- Sr<sub>5</sub>CaSnGeO<sub>2</sub> (space group Amm2, no. 38): PBEsol highest zone-centre vibration of the computed cell 331.7 cm⁻¹, energy of mixing from Sr6SnGeO2 and Ca6SnGeO2 in the P4/mmm structure 6.526 meV/atom
- Cd<sub>4</sub>SeS<sub>3</sub> (space group P-43m, no. 215): PBE highest zone-centre vibration of the computed cell 260.9 cm⁻¹, energy of mixing from CdSe and CdS in the F-43m structure 4.708 meV/atom
- InWO3 (space group Pm-3m): r2SCAN highest zone-centre vibration of the computed cell 742.0 cm⁻¹
- NaLi<sub>2</sub>Rh<sub>3</sub>O<sub>6</sub> (space group C2/m, no. 12): PBEsol highest zone-centre vibration of the computed cell 569.7 cm⁻¹, energy of mixing from NaRhO2 and LiRhO2 in the R-3m structure 15.85 meV/atom
- La2YNbO7 (space group Ama2): SevenNet-0 (machine-learned potential) highest zone-centre vibration of the computed cell 779.4 cm⁻¹
- Bi<sub>2</sub>Sb<sub>2</sub>SeTe<sub>4</sub>S, 2D slab: PET-OMAD-S (machine-learned potential) highest zone-centre vibration of the computed cell 231.9 cm⁻¹, energy of mixing from Bi2Sb2SeTe5 and Bi2Sb2SeS5 as such sheets 13.01 meV/atom
- Ga<sub>2</sub>SeS, 2D slab: PBEsol highest zone-centre vibration of the computed cell 345.7 cm⁻¹
- Cd<sub>2</sub>TeS (space group P-4m2, no. 115): PBE highest zone-centre vibration of the computed cell 238.1 cm⁻¹
- Y<sub>3</sub>In<sub>2</sub>Ga<sub>2</sub>AlN<sub>8</sub> (space group C222, no. 21): SevenNet-l3i5+D3(BJ) (machine-learned potential) highest zone-centre vibration of the computed cell 675.6 cm⁻¹
- Cs<sub>2</sub>SnCl<sub>2</sub>I<sub>4</sub> (space group I4/mmm, no. 139): SevenNet-l3i5+D3(BJ) (machine-learned potential) highest zone-centre vibration of the computed cell 240.5 cm⁻¹
- TiGe<sub>2</sub>O<sub>6</sub> (space group C2, no. 5): PBEsol highest zone-centre vibration of the computed cell 944.5 cm⁻¹, energy of mixing from GeO2 and TiO2 in the P3121 structure -1.704 meV/atom
- SnSiO<sub>4</sub> (space group Pmmm, no. 47): SevenNet-0 (machine-learned potential) highest zone-centre vibration of the computed cell 887.6 cm⁻¹